Calculated properties

We ran PET-OMat-S (machine-learned potential) on CaCoMnGe2 (I-4m2) ((001) biaxial strain, ε = +0.5%) and found that its lowest optical phonon at the zone centre (negative if imaginary) is 106.1 cm⁻¹. We ran SevenNet-l3i5 (machine-learned potential) on Hf2Zr3NbN6 (P-62m) and found that its lowest optical phonon at the zone centre (negative if imaginary) is 131.3 cm⁻¹.